Calculated properties

CaF2 in Pnma by DFT-HSE06 -> computed energy gap 9.83 eV [observed: CaF2 (Fm-3m): band gap = 11.8 eV]